Calculated properties

Li$_{2}$UMo$_{2}$O$_{10}$ [P$\bar{1}$] by r²SCAN → mean Li on-site force constant 46 N/m, mean U on-site force constant 732 N/m, mean Mo on-site force constant 962 N/m, mean O on-site force constant 249 N/m